1. α-cristobalite SiO2(101) with 4.9 single silanols per nm², Si atom (in C10H28GeO2SbSi2; bonded to 3 C and Sb; one of 2 alike) of the adsorbed product of the step O-Ge(OEt)3* + Sb(SiMe3)3 → O-Ge(OEt)2(Sb(SiMe3)2)* + SiMe3(OEt) (earlier: Ge(OEt)4 binds at O-H and loses OEt as EtOH), coverage 0.61 per nm²: r2SCAN ΔSCF on r2SCAN+rVV10 geometries (remark: not checked against measurements; the product may have lower forms; less sure, as electrons probably drifted into a level that the hole pulls down) core-level Si 2p3/2 binding-energy shift (relative to Si bonded to 3 C and Sb in gaseous Sb(SiMe3)3) 0.50 eV, final-state (screening) part of the Si 2p3/2 shift (relative to Si bonded to 3 C and Sb in gaseous Sb(SiMe3)3) -0.52 eV
2. ZrBr4* + AlH3* → AlH3Br* + ZrBr3* on the Al-terminated D023 ZrAl3(110) surface: harmonic transition-state theory on rev-vdW-DF2 (remark: this method missed its lab check on barriers; the barrier may be too low, as DFT didn't follow the whole path; a much lower path may exist) base-10 logarithm of the per-site forward rate constant in s⁻¹ at 200 °C and unit coverages -2.8, base-10 logarithm of the per-site forward rate constant in s⁻¹ at 300 °C and unit coverages -0.1, base-10 logarithm of the per-site forward rate constant in s⁻¹ at 400 °C and unit coverages 1.8, base-10 logarithm of the per-site reverse rate constant in s⁻¹ at 300 °C and unit coverages 5.3
3. Si2H6* dissociating to SiH3SiH2* + H* on Ru(10-15) at 2.4 Me-amd/nm², 1.69 nm² cell, Me-amd: N,N'-dimethylacetamidinate: optB88-vdW//rev-vdW-DF2 (remark: not checked against measurements; an adsorbate has partly split; an adsorbed state may be short-lived; it may split as it lands) surface reaction energy ΔE, each adsorbate in its own cell -0.55 eV
4. Si(110), with one H on each top Si atom, etch step (*Si)(*SiH)SiBr2 + HBr(g) → (*Si)SiBr3 + *SiH2 (HBr breaking the Si-Si chain bond; once the site has reacted with 1 HBr), 1.25 nm² cell: r2SCAN+rVV10 Si–Br distance of the newly created bond at the product geometry 2.34 Å, Si–H distance of the newly created bond at the product geometry 1.52 Å